Formula & Case & Method & Remark & Q_Bader of C (ground state) [e] & QTAIM charge of C in the presence of the core hole, including the hole's charge [e] & Bader electrons gained by the adsorbate upon core-hole creation (overestimates the charge transfer) & Range (max − min) of C 1s shifts over like atoms in the initial-state approximation [eV] \\
\hline
amorphous SiO2 with 4.1 OH per nm² & C atom (in C8H11O2Si; bonded to H and 2 C; one of 5 alike) of the adsorbed product of the step O-H* + SiPh(OMe)3 → O-SiPh(OMe)2* + MeOH, coverage 0.69 per nm² & r²SCAN on r²SCAN+rVV10 geometries & one small patch, and a learned potential made the glass; the surface is metastable, as it has a lower form; the product may have lower forms & -0.02 & -1.23 & 0.06 & 0.30 \\